Computed values

| compound | space group | theory | result |
|---|---|---|---|
| C12H32N2O9 | C2 | r2SCAN+rVV10 | computed min. direct gap 5.41 eV |
| Ce3 K2 S6 | C2/m, monoclinic | HSE | computed min. direct gap 1.37 eV |
| I3 Li1 Mn1 | C2/m, monoclinic | HSE | computed min. direct gap 4.22 eV; computed band-gap energy (incl. SOC) 3.99 eV |
| SrNiF4 | P21/c | HSE | computed min. direct gap 6.37 eV |
| Ba1 Cu6 S1 Te6 | P2, monoclinic | HSE | computed min. direct gap 0.30 eV; computed band-gap energy (incl. SOC) 0.24 eV; computed lowest direct bandgap including spin-orbit interaction 0.32 eV |
| Sr2CaAl2P4 | C2/m | HSE | computed min. direct gap 1.12 eV; computed band-gap energy (incl. SOC) 1.02 eV |
| Co2 Ge2 Nb1 V1 | Pm, monoclinic | HSE | computed min. direct gap 1.65 eV; computed band-gap energy (incl. SOC) 1.51 eV |
| C16H28N2O5S | P1, triclinic | HSE | computed min. direct gap 6.21 eV; computed band-gap energy (incl. SOC) 6.21 eV |
| H1 Na1 O7 Se2 Zn2 | Pnma, orthorhombic | HSE | computed min. direct gap 5.69 eV; computed band-gap energy (incl. SOC) 5.69 eV |
| KAlB14 | Imma | HSE | computed min. direct gap 3.09 eV; computed band-gap energy (incl. SOC) 2.77 eV |
| Br6 Na1 Rb2 Tl1 | P21/c, monoclinic | r2SCAN+rVV10 | computed min. direct gap 1.89 eV; computed band-gap energy (incl. SOC) 1.76 eV |
| Al2 Ga1 Te3 | C2/m, monoclinic | HSE | computed min. direct gap 2.08 eV; computed band-gap energy (incl. SOC) 1.93 eV; computed lowest direct bandgap including spin-orbit interaction 2.02 eV |
| C16H24O6 | P-1, triclinic | HSE | computed min. direct gap 4.57 eV; computed band-gap energy (incl. SOC) 4.32 eV |
| C3H5N5 | P21/c, monoclinic | r2SCAN+rVV10 | computed min. direct gap 3.83 eV |
| K2Cu(SeO3)2 | C2/m | r²SCAN | computed min. direct gap 1.85 eV |
| Cl3 F1 Pu2 | C2/m, monoclinic | HSE | computed min. direct gap 0.26 eV |